Simulation summary

crystal	space group	system	functional	remark	formation energy [eV]
tetragonal CaCdO2	P4/mmm	neutral Cd_Ca center, 32-atom supercell, elemental reference states	r2SCAN+D4	doubtful: it includes the strain energy of another functional's geometry	3.95